Formula & Space group & Functional & Remark & Net moment [μB/atom] & measured \\
\hline
Li$_2$Se$_2$ (dilithium diselenide) & P6$_3$/mmc, No. 194 & HSE06 hybrid DFT & - & 0.00 & - \\
Fe3Ir5 & Cmmm & r2SCAN meta-GGA & - & 0.00 & - \\
ZnGeF6 & Fm-3m & r2SCAN meta-GGA & - & 0.00 & - \\
HfFeAl & Amm2 & r2SCAN meta-GGA & the magnetic order is undecided & 0.00 & - \\
SnSi$_{23}$ & Pm$\bar{3}$n, No. 223 & r2SCAN meta-GGA & - & 0.00 & - \\
AgTaF$_6$ (silver hexafluorotantalate) & Fm$\bar{3}$m, No. 225 & r2SCAN+rVV10 & - & 0.00 & - \\
PdF$_3$ (palladium(II) hexafluoropalladate(IV)) & P321, No. 150 & r2SCAN meta-GGA & - & 0.08 & PdF3 (LiSbF6 type, R-3): saturation moment per atom 0.225 μB (4.2 K, magnetization vs 1/H) \\
NaCl-type vanadium monohydride & - & r2SCAN meta-GGA & - & 0.07 & - \\
Mg$_2$Au$_5$ & C2/c, No. 15 & r2SCAN meta-GGA & - & 0.00 & - \\
Cd$_2$Sn$_2$As$_3$N & C2, No. 5 & r2SCAN+rVV10 & - & 0.00 & - \\
NaBa3IrO6 & R-3c & r2SCAN meta-GGA & - & 0.00 & - \\
MgTiRh & P4/nmm & r2SCAN+rVV10 & - & 0.00 & - \\